First-principles data

Cr dopant at an Si lattice site, 1/2⟨110⟩{001} Lomer edge dislocation, in Si in Fd3̄m (Burgers vector 1/2⟨110⟩, line along ⟨110⟩, glide plane (001), core structure: 5/7 ring, one defect per 15.4 Å of line) was studied in HSE06 on r²SCAN geometries (remark: the same calculation in r2SCAN missed its lab check; may be much too strong, as the cell's other dislocations add to the shear; the crystal between the cell's cores is strongly sheared), where its segregation energy from the bulk (charge state 0) to the dislocation core (charge state -1), Fermi level at mid-gap, sign chosen so that positive means attraction equals 1.24 eV, its segregation energy to the dislocation for charge state 0, sign chosen so that positive means attraction equals 0.75 eV and its segregation energy to the dislocation for charge state -1, sign chosen so that positive means attraction equals 1.54 eV.
Within HSE06 on r²SCAN geometries, Ga replacing Si at a full screw dislocation in CSi in F4̄3m (Burgers vector 1/2⟨110⟩, line along ⟨110⟩, core structure: glide set, reconstructed with a double period, one defect per 12.3 Å of line) (remark: the same calculation in r2SCAN missed its lab check in Si) is found to have a segregation energy to the dislocation for charge state -1, sign chosen so that positive means attraction of 0.58 eV and a segregation energy to the dislocation for charge state 0, sign chosen so that positive means attraction of 1.38 eV.